Compound  Symmetry  Case  Functional  Remark  Result
Ru(dmbd)(CO)3 adsorbed on Ru(0001) precovered with 0.6 dmbd per nm²  -  1.59 nm² cell, dmbd: 2,3-dimethylbutadiene  r²SCAN+rVV10//rev-vdW-DF2  the same calculation in rev-vdW-DF2 missed its lab check on clean surfaces; a ligand is bound by another atom than usual; an adsorbed state may be short-lived  change in adsorption energy relative to the clean surface (positive = weaker binding) 0.07 eV
periodic bulk crystal of LaCl3  P63/m  etch reaction LaCl3(s) + 2 iPrOH(g) → LaCl(OiPr)2(g) + 2 HCl(g)  r²SCAN+rVV10  -  overall reaction energy per removed atom 4.51 eV